Within r2SCAN+rVV10, the reaction HCOOH → O2CH* + H* (by O-H scission, with the H going to the surface's N) on clean TiN (100) facet (1.16 nm² cell) is found to have a length of the new H-N bond in the product of 1.02 Å.
The reaction MeSO3H → O3SMe* + H* (by O-H scission, opening one of the surface's Si-N bonds; MeSO3H = methanesulfonic acid) on amorphous Si3N4 with 4.3 NH2 and 4.3 NH per nm² (1.16 nm² cell) was studied in r2SCAN+rVV10 (remark: its edge-sharing tetrahedra may be unusually reactive; one patch of a glass that a learned potential made; the slab has a lower form), where its length of the new H-N bond in the product equals 1.01 Å and its length of the new O-Si bond in the product equals 1.73 Å.
Within r2SCAN+rVV10, the reaction CH3* → CH2* + H* (decomposition of an adsorbed fragment; the group's H moves to a surface N atom that is three or more bonds from its site, and its C atom bonds to a surface Ga atom that is two bonds from its site) at two bonded surface atoms (Ga-CH3 and N-H) on GaN (11-20) surface, otherwise clean (1.14 nm² cell) is found to have a length of the new H-N bond in the product of 1.02 Å and a length of the new C-Ga bond in the product of 2.08 Å.